First-principles data

Within TASK on r²SCAN geometries, rutile GeO₂ (P42/mnm) containing 7.5×10²⁰ cm⁻³ substitutional W on Ge sites (2.08% site fraction) (periodic array of neutral dopants, undoped r2SCAN lattice, site symmetry mmm, no SOC) (remark: not checked against measurements; another form is close in energy, and other methods may prefer it) is found to have a total magnetization per dopant atom of 2 Bohr magnetons, a local magnetic moment of W of 1.65 Bohr magnetons and a spin magnetic moment on the atoms coordinating W of -0.08 Bohr magnetons.
A Ga atom (bonded to 5 O; 3.13 Å from the defect) at an O vacancy (charge 0; the missing O was bonded to 4 Ga; nearest metals Ga at 2.0 Å, Ga at 2.1 Å, Ga at 2.3 Å, Ga at 2.3 Å and Ga at 3.1 Å) in amorphous form of Ga₂O₃ was studied in r²SCAN (remark: such values missed their lab check; a learned potential made the glass), where its C_Q (e²qQ/h) of ⁷¹Ga equals 17.4 MHz and its EFG asymmetry parameter η equals 0.89.
Within r²SCAN+rVV10//rev-vdW-DF2, the surface step NH₂* + O* ⟶ NH* + OH* on Ni₂Al₃(101̄1) terminated by Al (remark: the same calculation in rev-vdW-DF2 missed its lab check) is found to have an activation energy relative to the separately adsorbed reactants of 1.26 eV.
Within PW6B95-D3(BJ)//ωB97X-D3(BJ), the exchange reaction PtF₆(g) + In(CH₃)₃(g) → Pt(CH₃)F₅(g) + In(CH₃)₂F(g) (remark: not checked against measurements; one step's saddle wasn't found in DFT; strong spin-orbit coupling is left out) is found to have a ΔHTS (T = 298 K, triplet, step 2/2, rel. to separated reactants) of -346.4 kJ/mol.